With r²SCAN, we obtain for GeOSe in I212121 a cell volume per atom of 22 A^3/atom.
With r2SCAN+rVV10, we obtain for Bi$_{8}$Se$_{9}$ in R-3m, rhombohedral a compression modulus of 35 GPa.
Calculations on Nb$_{2}$MoB$_{6}$ in P6/mmm, hexagonal with r²SCAN yield an unscreened plasma energy of the conduction electrons of 5.89 eV, a smallest principal Drude plasma energy ħω_p of 5.76 eV, an energy of the lowest-lying plasmon of 23.75 eV, a negative of the ratio of the real to the imaginary part of the permittivity at 633 nm of 0.59, a fraction of incident sunlight absorbed by an opaque specimen of 25 % and a visible light transmittance of a 10 nm film of 19 %.
Calculations on La$_{3}$Ni$_{2}$Rh$_{2}$Si$_{4}$ in Immm, orthorhombic with r²SCAN yield a reflection dip wavelength λ$_{dip}$ of 550 nm and a reflectance at the dip of 42 %.